First-principles data

[rev-vdW-DF2//r2SCAN+rVV10] (101) surface of α-cristobalite SiO2 with a single-silanol density of 4.9 nm⁻², etch step (*NH)SiF2(CH3) + HF(g) + NH3(g) → *NH2 + NH3(g) + SiF3(CH3)(g) (HF breaking the last Si-N back bond, with NH3 as the proton's relay), in-plane cell area of 1.63 nm² (remark: not checked against measurements; a better way to the gas may need less): desorption energy E_des of both gas-phase products = 0.71 eV
[r2SCAN+rVV10] bare Ir(111) surface, band of the bend of SiH bonded to three Ir (the higher in wavenumber of 2 such; one mode per cell) at the reacting site after the step SiH3* → SiH2* + H* (earlier: SiH4 dissociates at its bond to H), simulation cell of 1.0 nm² (remark: such values missed their lab check in r2SCAN+rVV10; one H had left the Si atom beforehand, which the equation doesn't show; the product may have lower forms): ν̃_harm = 605 cm⁻¹, harmonic wavenumber after deuteration (H → D) = 429 cm⁻¹
[transition-state theory on r2SCAN+rVV10] Zr2Al2O7 (amorphous), reaction Zr-O + NH3 → Zr-NH2 + H-O of one molecule with one Zr-O bond, at one representative 2.02 Å Zr–O bond, attacked Zr coordinated by 7 O, leaving O by 1 Al and 2 Zr at 106° and 121° to that bond (remark: not checked against measurements; a learned potential made the glass; other bonds change too; includes the molecule's move from another atom, where it may react more easily; the attacked bond doesn't fully break; no tunnelling or back reaction): decadic logarithm of the kinetic prefactor in s⁻¹ with the zero-point vibrational term at 25 °C = 15.0, decadic logarithm of the kinetic prefactor in s⁻¹ with the zero-point vibrational term at 400 °C = 14.0, decadic logarithm of the kinetic prefactor in s⁻¹ with the zero-point vibrational term at 900 °C = 13.7
[r2SCAN+rVV10] organosilicate glass (SiCOH) with one methyl group to three Si (modelled as Si30C10O55H30), reaction Si-O + CH3OH → Si-OCH3 + H-O of one molecule with one Si-O bond, at one 1.62 Å bond picked as typical, with the attacked Si bonded to 4 O, and the leaving O to 2 Si at an angle of 136° to the bond, with the molecule beside it, before it reacts (remark: the glass is a bond-switching model): distance of the departing oxygen atom from the attacked silicon atom = 1.62 angstrom, r(Si_attacked–O_molecule) = 2.86 angstrom, d(O_molecule–H_transferred) = 0.97 angstrom, interatomic distance between the departing O and the migrating H = 2.84 angstrom
[r²SCAN] In-Ga-Zn oxide (amorphous, 1:1:2 metal atomic ratio), O atom (bonded to 1 In, 1 Ga and 1 Zn; 3.42 Å from the defect) at an O vacancy holding one H (charge +1; as H on metal; the missing O was bonded to 1 Ga and 2 Zn; nearest metals Ga at 1.9 Å, Zn at 1.9 Å, Zn at 2.5 Å, Ga at 3.3 Å and Zn at 3.4 Å) (remark: such values missed their lab check; a learned potential made the glass; the sign means little, as η is near 1): ¹⁷O quadrupolar coupling constant C_Q = 4.81 MHz, ηQ = 0.94
[HSE06 on r2SCAN geometries] indium gallium oxide (amorphous, 2 In per 1 Ga), O atom (bonded to 2 In and 1 Ga; 1.50 Å from the defect) at interstitial H (charge -1; as a hydroxyl; nearest metals Ga at 2.4 Å, In at 2.5 Å, In at 2.7 Å, In at 2.7 Å and In at 2.8 Å) (remark: such values missed their lab check; a learned potential made the glass; metals trap two of the electrons, and in HSE06 such forms are almost never as stable as charge +1): ¹⁷O quadrupolar coupling constant C_Q = 3.69 MHz
[r²SCAN] Ti-terminated C49 TiSi2(010) / 8 Cl atoms per nm² / Si2-terminated C49 TiSi2(010) junction, written bottom/top, parallel close-packed rows (remark: an idealized interface): mean Bader partial charge of Cl in the interlayer = -0.65 e, nearest-neighbour Cl–Si spacing (minimum) = 3.37 angstrom, nearest-neighbour Cl–Ti spacing (minimum) = 2.22 angstrom
[HSE06 at r2SCAN's lattice] bixbyite In2O3 (Ia-3), C on O's site next to Ti on In's site, charge +2, C1 symmetry: C-O bond distance at the defect site = 1.365 angstrom
[HSE] monoclinic ZrO2 (P21/c), pair made of a Si dopant on a Zr site and a Si dopant on a Zr site, charge -1, spin 1/2, about C1 symmetry, nucleus: Zr with 7 O at 2.07 to 2.26 Å, 3.37 Å from the atom with the most spin (remark: hardly checked against measurements for such a metal; this charge is never the stable one; much of the isotropic part may be the PAW potential's error; the isotropic part is numerically unsure by about 3 MHz; the orbital term is left out, and may be large; the isotropic part lacks core polarization): ⁹¹Zr hyperfine interaction tensor eigenvalue closest to zero = 9.63 MHz, intermediate-magnitude principal value of the ⁹¹Zr hyperfine tensor = 22.8 MHz, ⁹¹Zr principal hyperfine coupling constant of largest magnitude = 25.8 MHz
[LAK on r2SCAN geometries] indium zinc oxide (amorphous, 2 In per 1 Zn), In atom (bonded to 6 O at 2.15 to 2.35 Å), quenched structure 5, no defects (remark: such values missed their lab check, which had only other elements; a learned potential made the glass): ¹¹⁵In NQCC (C_Q) = -187 MHz
[HSE] bixbyite Y2O3, pair made of a F dopant on an O site and a N dopant on an O site, charge +1, spin 1/2, about C1 symmetry, nucleus: Y with 5 O at 2.21 to 2.32 Å and 1 N at 2.48 Å, 2.48 Å from the atom with the most spin (remark: the isotropic part lacks core polarization): isotropic part of the ⁸⁹Y hyperfine tensor = -20.1 MHz, axial component b of the ⁸⁹Y hyperfine tensor (where A∥ = a + 2b) = -6.72 MHz
[TASK] an O vacancy with added S near the interface of amorphous HfO2 on amorphous In2O3, 5.4 Å into the amorphous HfO2 from interface 1 (remark: one site in one model; one charge is only metastable; the defect moves or rebonds away from this site; a nearby site is lower; a lower state of another sort isn't counted; includes a wider rearrangement of the stack; an unsure charge correction; its depth differs with its charge; the same calculation in HSE06 missed its lab check): Et − Ev (+6/+5), a-In2O3 = 3.25 eV
[DD-r2SCAN] HfZrO4 (Pc), Rh dopant on a Hf site, overall spin moment 0 μB when the defect charge is -3, 1 μB when it is -4, metastable arrangement when it is -3 (remark: it has rearranged away from the named sites; a lower electronic state was found; one charge is never the lowest (negative U); such barriers missed their lab check, and real ones can be far lower): classical electron capture barrier at charge -3 from the configuration coordinate diagram = 0.01 eV, Eb (Marcus), electron capture, q = -3 = 0.01 eV
[DD-PBE0 on HSE06 geometries] hafnon (HfSiO4), pair made of a P dopant on a Si site and an O-site vacancy, charge 0, spin 1/2, about Cs symmetry, nucleus: Si with 4 O at 1.62 to 1.63 Å, 3.59 Å from the atom with the most spin (remark: this charge is never the stable one): integrated spin magnetization in the atom's Voronoi volume = 0.009 electrons
[GGA-PBEsol] one Co atom adsorbed on Cu(111) containing 25 at.% Co in the topmost layer (remark: the added element's arrangement is assumed): nearest-neighbor Cu distance at the saddle point of the minimum-barrier hop = 2.29 angstrom, elevation above the unadsorbed surface's outermost atom at the activated state of the easiest hop = 1.70 angstrom, atoms-in-molecules (AIM) charge at the saddle point of the minimum-barrier hop = 0.18 e, absolute value of the Hirshfeld-projected spin moment on the adatom, easiest-hop TS = 2.07 μB
[r²SCAN] F on O's site in amorphous In-Ga-Zn oxide (In:Ga:Zn = 1:4:1), charge +1, as a fluoride ion, with F bonded to Ga at 1.97 Å, Ga at 2.15 Å (remark: a learned potential made the glass): highest local vibrational mode frequency of the defect (harmonic, frozen host) = 345 cm⁻¹, Bader charge of that F = -0.81 e
[HSE06 on r2SCAN geometries] single interstitial Ni atom in a-MgSiO3, charge q = +1, average of all cells (remark: not checked against measurements; a learned potential made the glass): energy barrier to migrate 10 Å from the most stable site = 1.84 eV
[DD-r2SCAN] beta-Si3N4, pair made of a C dopant on a Si site and a Ge dopant on a Si site, overall spin moment 0 μB when the defect charge is 0, 1 μB when it is -1, metastable arrangement when it is 0 (remark: from an extrapolated curve; such barriers missed their lab check, and real ones can be far lower): classical electron capture barrier at charge 0 from the configuration coordinate diagram = 0.00 eV, Eb (Marcus), electron capture, q = 0 = 0.03 eV, Marcus barrier for hole capture in charge state -1 = 0.73 eV
[PBE0-D3(BJ)/SMD//B3LYP-D4] hydrolytic Si–H bond scission in Si(SiH3)2(OH)–H promoted by the acid H3O⁺ in aqueous solution (silicon cluster model), 3 additional explicit water molecules, 1 M etchant, direct pathway without adduct formation (remark: this method missed its lab check; the change with temperature is unreliable; probably too high, as the hydronium must stay beside the bond): lg(k/s⁻¹) per bond from Eyring theory at 80 °C and c(etchant) = 1 mol/L = -4.7, lg(k/s⁻¹) per bond from Eyring theory at 160 °C and c(etchant) = 1 mol/L = -3.1
[PBE0-D3(BJ) on r2SCAN+rVV10 geometries] AlN (amorphous), reaction Al-N + H2S → Al-SH + H-N of one molecule with one Al-N bond, for one 1.84 Å bond chosen for a low-energy transition state, attacked Al bonded to 4 N, leaving N bonded to 4 Al at 87°, 119° and 125° to that bond (remark: a learned potential made the glass; the attacked bond doesn't fully break): computed Eg (Γ point, TS) = 4.30 eV, computed Γ–Γ gap of the periodic cell in the product configuration = 4.36 eV
[r2SCAN+rVV10] ZnSnO3 (amorphous), reaction Zn-O + NH3 → Zn-NH2 + H-O of one molecule with one Zn-O bond, single representative site, bond length 2.1 Å, nearest neighbors 6 O for the attacked Zn and 3 Zn and 1 Sn for the leaving O, whose other bonds lie at 89°, 107° and 148° to the breaking bond (remark: a learned potential made the glass; other bonds change too; the energy may include a settling of the glass): ZPVE contribution to the reactant-complex energy (w.r.t. the infinitely separated molecule and glass) = 0.19 eV, change in zero-point energy from the isolated gas molecule and empty glass to the transition state = 0.05 eV, ΔE_ZPE for the reaction (starting from the free gas and the empty glass) = 0.14 eV
[harmonic transition-state theory on r2SCAN+rVV10//rev-vdW-DF2] step MoCl5* + SiI3* → MoCl4* + SiClI3* on the Mo/Si-terminated (110) facet of tetragonal MoSi2 (remark: the same calculation in rev-vdW-DF2 missed its lab check on barriers): lg(kf/s⁻¹) at 200 °C, site-normalised, unit coverages = 1.4, lg(kf/s⁻¹) at 300 °C, site-normalised, unit coverages = 3.4, lg(kf/s⁻¹) at 400 °C, site-normalised, unit coverages = 4.9, log10 of the reverse reaction rate per site in s⁻¹ at unit coverages and 300 °C = 2.9
[r2SCAN+rVV10] slab of Ge(111) whose top-layer atoms are each capped with one H, etch step (*Ge)SiHCl2 → *GeH + SiCl2(g) (SiCl2 leaving), in-plane cell area of 1.25 nm² (remark: its k-points omit Γ, so the gap may be too wide): energy of the highest occupied state of the initial slab, referenced to vacuum = -4.91 eV, LUMO level of the slab before the etch step (E_vac = 0) = -3.42 eV, vacuum-referenced energy of the slab's highest occupied state after reaction and desorption of any volatile product = -4.69 eV
[transition-state theory on RPBE//r2SCAN+rVV10] bare α-Al2O3(1-102), etch step *OH + *OH → *O + H2O(g) (H2O forming from OH and a neighbouring OH; once the site has reacted with 2 HF), 1.22 nm² cell (remark: not checked against measurements; the initial surface may have a lower form; the products lie above the transition state): log₁₀ k at 25 °C (barrier crossing, k in s⁻¹) = -7.7, log₁₀ k at 250 °C (barrier crossing, k in s⁻¹) = 1.5, log₁₀ k at 600 °C (barrier crossing, k in s⁻¹) = 6.4
[ωB97X-D3(BJ)] gas-phase protolysis Cu(P(CH3)3)Cp + HCOOH → Cu(P(CH3)3)(HCOO) + CpH: length of the newly formed H–C bond in the second product = 1.11 angstrom, Mayer bond order (MBO) of the newly formed H–C bond in the second product = 0.92
[PBEsol on rescaled r2SCAN geometries] Pt2Al3 (P-3m1), freestanding 1.9-nm-thick (10-10)-oriented thin film, 16 atomic layers, symmetric Al termination: density of states at the Fermi level = 0.170 states/(eV atom)
[r2SCAN+rVV10] Hf(NMe2)4 adsorbed on amorphous Ta2O5 with 4.7 OH per nm², coverage 0.79 per nm², intact (remark: one small patch, and a learned potential made the glass; the surface is metastable, as it has a lower form; at best metastable, as a reacted form is lower in r2SCAN+rVV10): shortest Hf-O bond length between adsorbate and surface = 2.20 angstrom, shortest N-Ta bond length between adsorbate and surface = 2.18 angstrom, maximum adsorption-induced Hf–N bond length change = 0.250 angstrom, maximum adsorption-induced C–N bond length change = 0.033 angstrom
[G0W0@ωB97X-D3(BJ)//ωB97X-D3(BJ)] gaseous TeHBr, name: bromohydridotellurium: binding energy of the occupied level numbered 1 from the HOMO, degenerate sets counted once = 8.6 eV
[r2SCAN+rVV10//rev-vdW-DF2] reaction Rh(MeCp)(chd)* → Rh(cyclo[CH2CHCHCHCHCH])(MeCp)* + H* on Rh(111) precovered with 7.6 O per nm², 1.57 nm² cell, chd: 1,3-cyclohexadiene (remark: the same calculation in rev-vdW-DF2 missed its lab check on clean surfaces' barriers; the layer has a lower arrangement that the search missed; the layer rearranges into a higher form than its reference, and a lower one may exist; the search may have missed a lower arrangement of the layer; the slab's lower magnetic state isn't used; it binds differently on the clean surface): coverage-induced shift of the transition-state energy from its clean-surface value, both relative to the gas phase = 0.19 eV
[optB88-vdW//rev-vdW-DF2] reaction Si3H8* → SiH3SiH2SiH2* + H* on Ni-terminated δ-Ni2Si(100) (axes b < a < c) precovered with 5.7 CO per nm², A = 1.05 nm² (remark: not checked against measurements; the layer rearranges into a higher form than its reference, and a lower one may exist; it may split as it lands): ΔrE for separately adsorbed species = -0.32 eV
[harmonic transition-state theory on r2SCAN+rVV10//rev-vdW-DF2] adsorbed CH3CNCH2 splitting into adsorbed CH3C and CH2N on θ-CuAl2(101) (Al/Cu-terminated) (remark: the same calculation in rev-vdW-DF2 missed its lab check on barriers; a lower minimum than the products' lies just after the saddle): log10 of the reverse reaction rate per site in s⁻¹ at unit coverages and 300 °C = 3.3
[harmonic transition-state theory on rev-vdW-DF2] AlH3I* + ZrI3* → ZrHI3* + AlH2I* over Al-terminated ZrAl3(110) in the D0_23 structure (remark: this method missed its lab check on barriers): lg(kf/s⁻¹) at 200 °C, site-normalised, unit coverages = 10.9, lg(kf/s⁻¹) at 300 °C, site-normalised, unit coverages = 11.3, lg(kf/s⁻¹) at 400 °C, site-normalised, unit coverages = 11.6, log10 of the reverse reaction rate per site in s⁻¹ at unit coverages and 300 °C = 6.1